Simulation summary

Calculations on Be$_2$Al$_2$O$_5$ in C2/c with r²SCAN yield a ΔH$_f$ of -3.07 eV atom⁻¹. Calculations on MgScSbO$_5$ in Cmc2$_1$ with r2SCAN+rVV10 yield a theoretical E$_g$ of 3.87 eV. Calculations on Cu$_2$MoO$_6$ in C2/m with r²SCAN yield a theoretical density of 4.62 g/cm3, a signed distance to the hull of all other phases (positive above) of 37 meV atom⁻¹ and an E$_{coh}$ of 4.62 eV atom⁻¹. With r²SCAN, we obtain for PdGa$_2$O$_5$ in C2/m an average volume per atom of 11.4 Å3/atom. Calculations on Mg2CrBi in P4mm with r2SCAN+rVV10 yield a maximum local magnetic moment of 3.21 Bohr magnetons, a μ_0M_s of 0.01 T and an abs((N_↑ − N_↓)/(N_↑ + N_↓)) at E$_F$ of 1 %. Calculations on FeGaRh$_2$O$_6$ in P$\bar{6}$m2 with r2SCAN+U yield an average volume per atom of 10.7 Å3/atom. Calculations on ScAlNb$_2$N$_4$(10$\bar{1}$0) surface in P$\bar{3}$m1 with r²SCAN yield a surface energy σ of 2.32 J m⁻². With r2SCAN+U, we obtain for Ni$_3$MoO$_6$ in R3 a bulk modulus of 172 GPa.